La6As5Te [C2/m], (10-1) surface / DFT-PBEsol / work function: 3.35 eV
V$_{2}$Lu$_{2}$O$_{7}$ [C2/m] / DFT-r2SCAN / shear modulus: 47 GPa / Young's modulus: 126 GPa